Calculations on Zn2MnTa2O8 [C2/c] with r²SCAN+U yield an average spin moment m_s per Mn site including the moments it induces of 5 μ_B.